DFT results

At the r2SCAN level, L12 ScRh3 (remark: not checked against measurements) shows an area fraction of open FS sheets of 43 %, a closed hole pocket share of the Fermi surface area of 42 % and a closed electron pocket share of the Fermi surface area of 15 %.
At the HSE06 level, a fluorine–vacancy defect pair (F_O–V_Al) in theta-Al2O3 (space group C2/m) (in its lowest form at each charge) (remark: the supercell may bias an open shell's anisotropy; not checked against measurements) shows a minimum principal component of the elastic dipole tensor, charge state -1, Fermi level at the valence band maximum (positive for expansion) of -14.2 eV, an intermediate principal value of the elastic dipole tensor (positive = expansive) for charge state -1, Fermi level at the VBM of -3.6 eV and a largest elastic dipole eigenvalue at charge -1, Fermi energy at the valence-band maximum (positive if the lattice expands) of 6.5 eV.
According to LAK, hexagonal BaTiS3 (space group P63/mmc) (r2SCAN structure) (remark: its Fermi surface is small, so slight doping could change this greatly; it has a gap, or nearly one, in some functional, so may be no metal) has a ρ₀λ product along a (constant mean free path approximation) of 892 ×10⁻¹⁶ Ω m², a ρ₀λ product along c (constant mean free path approximation) of 1070 ×10⁻¹⁶ Ω m² and a ratio λ/⟨σ⟩ of mean free path to direction-averaged conductivity (constant λ) of 944 ×10⁻¹⁶ Ω m².
At the DD-RSH-CAM level, a sodium-for-titanium substitution (Na_Ti) in rhombohedral Pb2ZrTiO6 (space group R3m) (remark: this charge state isn't settled) shows a nearest-neighbour Na–O distance, charge state +2 of 2.14 Å, a displacement of Na from the lattice site in charge state +2 of 0.18 Å, a nearest-neighbour Na–O distance, charge state -3 of 2.15 Å and a displacement of Na from the lattice site in charge state -3 of 0.08 Å.
At the transition-state theory on optB88-vdW//r²SCAN+rVV10 level, the reaction [CH3O3S]* + HfCp(NMe2)3 → NMe2* + [CH3O3S]Hf(C5H5)(NMe2)2* (HfCp(NMe2)3 = (cyclopentadienyl)tris(dimethylamido)hafnium) at a full inhibitor layer of methanesulfonic acid (bound by MeSO3H + OH* → CH3SO3* + H2O; 4.2 per nm²) on amorphous HfO2 with 6.7 OH per nm² (1.19 nm² cell, gas at 10 Pa) (remark: not checked against measurements; from a constrained structure, not a true saddle; in the adsorbed product the ligand only bridges to the surface; one patch of a glass that a learned potential made; other bonds change too; with estimated vibrations) shows a log10 of the rate constant of the reverse reaction in s⁻¹ at 250 °C of -0.8.
According to transition-state theory on r²SCAN+rVV10, the reaction O-H* + Ru(EtCp)2 → O-Ru(EtCp)* + EtCpH (Ru(EtCp)2 = bis(ethylcyclopentadienyl)ruthenium) at a full inhibitor layer of hexamethyldisilazane (bound by SiMe3(NHSiMe3) + H* → SiC3H9* + SiC3H11N; 0.7 per nm²) on methylated a-SiO2 slab modeling SiOCH, bearing 2.8 Si-CH3 groups and 1.4 OH groups per nm² (1.45 nm² cell, gas at 10 Pa) (remark: not checked against measurements; one patch of a glass that a learned potential made; the slab may have a lower form; with estimated vibrations) has a k_B T² d ln k/dT for the reaction from the adsorbed state at 250 °C of 2.34 eV, a lg(A/s⁻¹) for the forward reaction of the adsorbed reactant, T = 250 °C of 13.2, a log10(k/s⁻¹) from the adsorbed state at 250 °C of -9.3, a log10 of the rate constant of the reverse reaction in s⁻¹ at 250 °C of 7.1, an E_A (Arrhenius) for volatile product desorption at 250 °C of 1.49 eV and a log10 of the prefactor of desorption of the gaseous product in s⁻¹ at 250 °C of 19.2.
According to LAK on r²SCAN geometries, a Ga atom (bonded to 6 O; 2.55 Å from the defect) at interstitial H (charge -1; as a hydroxyl; nearest metals Ga at 2.3 Å, Ga at 2.5 Å, In at 2.7 Å, Ga at 2.9 Å and In at 3.1 Å) in a-In-Ga-O (cation ratio In:Ga = 1:2) (remark: such values missed their lab check; a learned potential made the glass; metals trap two of the electrons, and in HSE06 such forms are almost never as stable as charge +1) has a C_Q(⁷¹Ga) of 27.5 MHz.
At the r²SCAN+rVV10 level, the reaction H2O(g) → O(surface) + H2(g) on initially bare Ru(0001), after adsorbing 23.8 O per nm² (0.76 nm² cell) (remark: this method missed its lab check; a rebuilt layer, which a real surface needn't reach; r2SCAN+rVV10's magnetism here may be an artefact) shows an average reaction energy from zero to this coverage of 0.66 eV.